Simulation summary

compound; space group; functional; result; experiment
AlBeNi₂; Fm-3m; r2SCAN meta-GGA; "ρ 6.15 g/cm³; decomposition energy ΔEd (compound minus competing phases) 61 meV/atom; cohesive energy 4.68 eV/atom; DOS(EF) 0.51 per eV per atom"; -
NiAs-type niobium monosulfide; -; r2SCAN meta-GGA; "ρ 6.65 g/cm³; decomposition energy ΔEd (compound minus competing phases) 79 meV/atom; cohesive energy 5.77 eV/atom; DOS(EF) 0.68 per eV per atom"; -
Ni4Ga2Ge5; R-3m; r2SCAN meta-GGA; "ρ 7.64 g/cm³; decomposition energy ΔEd (compound minus competing phases) 61 meV/atom; cohesive energy 4.16 eV/atom; DOS(EF) 0.34 per eV per atom"; -
ordered In₀.₅Ga₀.₅Te; Pbca; r2SCAN meta-GGA; "ρ 5.27 g/cm³; decomposition energy ΔEd (compound minus competing phases) 12 meV/atom; cohesive energy 2.90 eV/atom"; -
Ni₄Si₂Zr; P4₂/mnm; r2SCAN meta-GGA; "ρ 7.27 g/cm³; decomposition energy ΔEd (compound minus competing phases) 45 meV/atom; cohesive energy 5.47 eV/atom; DOS(EF) 0.70 per eV per atom"; -
LiZnGaAs2; P-4m2; r2SCAN+rVV10; "ρ 5.04 g/cm³; cohesive energy 3.00 eV/atom"; -
Al₂SiU; P4/mmm; r2SCAN meta-GGA; "ρ 7.27 g/cm³; decomposition energy ΔEd (compound minus competing phases) -6 meV/atom; cohesive energy 4.64 eV/atom; DOS(EF) 0.53 per eV per atom"; -
F₁₆La₁₆Ni₇O₂₄V; P1; r2SCAN+U; "ρ 6.43 g/cm³; decomposition energy ΔEd (compound minus competing phases) 136 meV/atom"; -
FSSb; Pna2₁; r2SCAN+rVV10; "ρ 4.71 g/cm³; decomposition energy ΔEd (compound minus competing phases) 52 meV/atom; cohesive energy 3.47 eV/atom"; -
CH₃NH₃TlGe₂Cl₆; P1; r2SCAN+rVV10; "ρ 3.05 g/cm³; decomposition energy ΔEd (compound minus competing phases) 35 meV/atom; cohesive energy 3.39 eV/atom"; -
Ba3PtZrSe2S4; P21/c; r2SCAN meta-GGA; "ρ 5.37 g/cm³; decomposition energy ΔEd (compound minus competing phases) 53 meV/atom; cohesive energy 5.02 eV/atom"; -
Ba₂CsO₁₂ReW₂; C2/c; r2SCAN meta-GGA; "ρ 5.89 g/cm³; decomposition energy ΔEd (compound minus competing phases) 16 meV/atom; cohesive energy 6.05 eV/atom"; -
K2SnTe5; I4/mcm; r2SCAN+rVV10; "ρ 5.03 g/cm³; decomposition energy ΔEd (compound minus competing phases) -20 meV/atom; cohesive energy 2.88 eV/atom"; density = 5.02 g/cm³ (tetragonal, X-ray density)
Be₄ISb₅; I-4; r2SCAN+rVV10; "ρ 5.11 g/cm³; decomposition energy ΔEd (compound minus competing phases) 106 meV/atom; cohesive energy 3.09 eV/atom"; -
AuIn₁₅O₅₆Sn₁₆; R-3m; r2SCAN meta-GGA; "ρ 7.29 g/cm³; decomposition energy ΔEd (compound minus competing phases) 120 meV/atom; cohesive energy 4.54 eV/atom"; -
ordered Ba₀.₂₅Sr₀.₇₅Te₀.₅Se₀.₅; P4/nmm; r2SCAN+rVV10; "ρ 4.80 g/cm³; cohesive energy 4.51 eV/atom"; -
In₃SeTe₄; R-3m; r2SCAN+rVV10; "ρ 6.63 g/cm³; decomposition energy ΔEd (compound minus competing phases) 119 meV/atom; cohesive energy 2.91 eV/atom; DOS(EF) 0.61 per eV per atom"; -
ordered Cd₀.₅Zn₀.₅SnO₃; R-3; r2SCAN meta-GGA; "ρ 6.95 g/cm³; decomposition energy ΔEd (compound minus competing phases) 34 meV/atom; cohesive energy 4.29 eV/atom"; -
Mg₃Si₂Y₄; P2/m; r2SCAN meta-GGA; "ρ 3.59 g/cm³; decomposition energy ΔEd (compound minus competing phases) 82 meV/atom; cohesive energy 3.86 eV/atom; DOS(EF) 0.53 per eV per atom"; -
Na₃NbSe₄; Fdd2; r2SCAN+rVV10; "ρ 3.75 g/cm³; decomposition energy ΔEd (compound minus competing phases) -45 meV/atom; cohesive energy 3.78 eV/atom"; -
BCoLa₂NaZn; P4/nmm; r2SCAN+rVV10; "ρ 5.16 g/cm³; decomposition energy ΔEd (compound minus competing phases) 40 meV/atom; cohesive energy 4.02 eV/atom; DOS(EF) 0.69 per eV per atom"; -
HfN₂V; I4₁/amd; r2SCAN meta-GGA; "ρ 10.02 g/cm³; cohesive energy 6.80 eV/atom"; -
Ti3B4F2; P-3m1; r2SCAN meta-GGA; "ρ 4.21 g/cm³; decomposition energy ΔEd (compound minus competing phases) 56 meV/atom; cohesive energy 6.29 eV/atom; DOS(EF) 0.21 per eV per atom"; -
Ir₂Zn; P-3m1; r2SCAN+rVV10; "ρ 17.99 g/cm³; decomposition energy ΔEd (compound minus competing phases) 70 meV/atom; cohesive energy 5.71 eV/atom; DOS(EF) 0.66 per eV per atom"; -